Calculated properties

Crystal & Space group & Case & Theory & Remark & Calculated lowest direct band-gap energy E$_{dir}$ [eV] & experiment \\
\hline
cubic barium difluoride & Fm$\bar{3}$m & +1.6% [111] uniaxial strain, lateral dimensions fixed & PBEsol0 & - & 9.278 & unstrained BaF2 (fluorite, Fm-3m): smallest direct gap = 11.0 eV (single crystal, Γ15-Γ1 interband transition, above exciton peak, reflection spectra) \\
NbMnCoAl & F$\bar{4}$3m & -0.5% equibiaxial strain in (001) & PW91 & doubtful: the gap is so narrow that the bands may be crossed or inverted & 0.082 & - \\
TaNbO5 & Pmn21 & +3% uniaxial strain along [001], other dimensions held & HSE06@PBE & - & 4.622 & - \\
lutetium orthoaluminate & C2/m & - & vdW-DF-cx & - & 4.290 & - \\